First-principles data

## low quartz (SiO2), complex of Cu at an interstitial site and Si-site Hf, charge state 0, total spin 1/2, approximate point group C1
PBEsol on HSE06 geometries results
remark: this charge is never the stable one
total net spin on copper atoms: 0.43 electrons
total net spin on hafnium atoms: 0.16 electrons
total net spin on oxygen atoms: 0.39 electrons
total net spin on silicon atoms: 0.02 electrons

## hexagonal La2O3 (space group P-3m1, trigonal), La-site Cu, charge state +1, total spin 1/2, approximate point group C1
PBEsol on HSE06 geometries results
remark: a lower, rearranged state exists
total net spin on copper atoms: 0.01 electrons
total net spin on lanthanum atoms: -0.01 electrons
total net spin on oxygen atoms: 1.00 electrons

## HfSiO4 (space group I41/amd), Cu on Hf's site, charge -2, spin 1/2, about C2v symmetry
r²SCAN on HSE06 geometries results
total net spin on copper atoms: 0.78 electrons
total net spin on hafnium atoms: 0.00 electrons
total net spin on oxygen atoms: 0.21 electrons
total net spin on silicon atoms: 0.01 electrons

## wurtzite ZnO (space group P63mc), Cu on Zn's site next to Mg on Zn's site, charge 0, spin 1/2, about C1 symmetry
PBEsol on HSE06 geometries results
total net spin on copper atoms: 0.59 electrons
total net spin on magnesium atoms: 0.00 electrons
total net spin on oxygen atoms: 0.37 electrons
total net spin on zinc atoms: 0.05 electrons